Computed values

* bimolecular gas-phase abstraction step H + VOCl$_{3}$ → VOCl$_{2}$ + HCl: CCSD(T)//ωB97X-D3(BJ) (remark: the same calculation in ωB97M-V missed its lab check on transition metals' reaction enthalpies) reaction enthalpy at 298 K -115.3 kJ/mol
* bimolecular gas-phase addition step BCl$_{3}$ + MoOF$_{4}$ → Mo(BCl$_{2}$O)ClF$_{4}$: CCSD(T)//ωB97X-D3(BJ) (remark: not checked against measurements) reaction enthalpy at 298 K 31.2 kJ/mol
* gas-phase reaction BH2Br → BBr + H2: ωB97M(2)//PBE0-D3(BJ) (remark: not checked against measurements) reaction enthalpy at 298 K 280.6 kJ/mol
* bimolecular gas-phase abstraction step Cl + Ga(CH$_{3}$)$_{3}$ → Ga(CH$_{2}$)(CH$_{3}$)$_{2}$ + HCl: ωB97M-V//ωB97X-D3(BJ) reaction enthalpy at 298 K -16.1 kJ/mol, Gibbs energy of reaction at 100 °C and 1 bar -27.2 kJ/mol, Gibbs energy of reaction at 200 °C and 1 bar -30.8 kJ/mol, Gibbs energy of reaction at 300 °C and 1 bar -34.4 kJ/mol, Gibbs energy of reaction at 400 °C and 1 bar -38.1 kJ/mol
* MoOF$_{4}$ + SiH$_{2}$ → MoO(SiH$_{2}$F)F$_{3}$ (insertion, gas phase): r2SCAN-D4//ωB97X-D3(BJ) (remark: the same calculation in ωB97M-V missed its lab check on transition metals' reaction enthalpies) reaction enthalpy at 298 K -258.4 kJ/mol
* gas-phase reaction Mo(OiPr)6 + H2O → Mo(OH)(OiPr)5 + iPrOH: r2SCAN-D4//PBE0-D3(BJ) (remark: not checked against measurements) reaction enthalpy at 298 K 16.0 kJ/mol
* gas-phase oxidative addition Ru(CH3)Cp(CO) + NH3 → RuH(CH3)(NH2)Cp(CO): ωB97M-V//ωB97X-D3(BJ) (remark: this method missed its lab check on transition metals' reaction enthalpies; a species has a lower, rearranged form) reaction enthalpy at 298 K 20.6 kJ/mol, Gibbs energy of reaction at 100 °C and 1 bar 81.4 kJ/mol, Gibbs energy of reaction at 200 °C and 1 bar 97.5 kJ/mol, Gibbs energy of reaction at 300 °C and 1 bar 113.4 kJ/mol, Gibbs energy of reaction at 400 °C and 1 bar 129.1 kJ/mol
* silyl-transfer reaction Ga(C$_{2}$H$_{5}$)$_{3}$ + Si$_{2}$H$_{6}$ → Ga(C$_{2}$H$_{5}$)$_{2}$(SiH$_{3}$) + SiH$_{3}$CH$_{2}$CH$_{3}$ in the gas phase: CCSD(T)//ωB97X-D3(BJ) (remark: not checked against measurements) reaction enthalpy at 298 K -23.5 kJ/mol
* gas-phase reaction Al(CH3)F2 → Al(CH3)F + F: ωB97M(2)//PBE0-D3(BJ) (remark: not checked against measurements) reaction enthalpy at 298 K 656.1 kJ/mol
* gas-phase reaction Al(C2H5)2I → AlH(C2H5)I + C2H4: r2SCAN-D4//PBE0-D3(BJ) (remark: the same calculation in ωB97M-V missed its lab check) reaction enthalpy at 298 K 132.0 kJ/mol
* gas-phase abstraction pathway from MoF$_{6}$ + CH$_{3}$ to MoF$_{5}$ + CH$_{3}$F: PW6B95-D3(BJ)//ωB97X-D3(BJ) (remark: the same calculation in ωB97M-V missed its lab check on transition metals' reaction enthalpies) reaction enthalpy at 298 K -113.7 kJ/mol
* gas-phase reaction MoOCl4 + Si(NH2)(OSiH3)3 → MoO(NHSi(OSiH3)3)Cl3 + HCl, second reactant: a molecular model of an amino group on oxide; surface modeled: silicon oxynitride: PW6B95-D3(BJ)//ωB97X-D3(BJ) (remark: not checked against measurements; the new group bends back onto the metal, which a surface may not allow) reaction enthalpy at 298 K -28.2 kJ/mol
* gas-phase reaction Zr(iBu)4 → ZrH(iBu)3 + Me2C=CH2: PBE0-D3(BJ) (remark: not checked against measurements) reaction enthalpy at 298 K 106.4 kJ/mol, reaction entropy at 298 K and 1 bar 165 J/(mol K)
* the gas-phase reaction WF6 + Si(OSiH3)3 → WF5 + SiF(OSiH3)3, second reactant: a molecular model of an E′ centre, which is a threefold Si with an unpaired electron; surface modeled: silica: r2SCAN-D4//ωB97X-D3(BJ) (remark: not checked against measurements; strong spin-orbit coupling is left out) reaction enthalpy at 298 K -134.4 kJ/mol
* ligand-exchange channel of the gas-phase Zn(CH$_{3}$)$_{2}$ + SiH$_{3}$N(CH$_{3}$)$_{2}$ reaction leading to Zn(N(CH$_{3}$)$_{2}$)(CH$_{3}$) + SiH$_{3}$CH$_{3}$: r2SCAN-D4//ωB97X-D3(BJ) (remark: not checked against measurements) reaction enthalpy at 298 K 17.0 kJ/mol
* ligand redistribution MoI$_{4}$(g) + Al(CH$_{3}$)$_{2}$Cl(g) → MoClI$_{3}$(g) + Al(CH$_{3}$)$_{2}$I(g): r2SCAN-D4//ωB97X-D3(BJ) (remark: not checked against measurements) reaction enthalpy at 298 K 20.4 kJ/mol